Task: estimate the PBEsol result for cubic RbKTiCl6 (F-43m) (-0.5% uniaxial strain along [001]).
Answer: strain energy per atom 0.063 meV atom⁻¹ and uniaxial stress (+ tensile, − compressive) -0.073 GPa

Task: estimate the Stillinger-Weber (force field) result for trigonal ordered HgSe0.5Te0.5 (P3m1) (+2.4% uniaxial strain along [11-20], other dimensions held).
Answer: strain energy per atom 3.753 meV atom⁻¹ and uniaxial stress (+ tensile, − compressive) 1.620 GPa

Task: estimate the PBEsol result for orthorhombic Ti2TaNi2PdGe3 (Amm2) (+1.5% biaxial strain in the (001) plane, other dimensions held).
Answer: strain energy per atom 7.826 meV atom⁻¹ and ⟨σ_∥⟩ (tension positive) 5.852 GPa

Q: What does MACE-MPA-0+D3(BJ) (machine-learned potential) give for trigonal ordered In0.75Ga0.25Se0.75S0.25 (P3m1) (+2% biaxial strain in the (0001) plane)?
A: The strain energy per atom is 6.490 meV atom⁻¹ and the ⟨σ_∥⟩ (tension positive) is 1.765 GPa.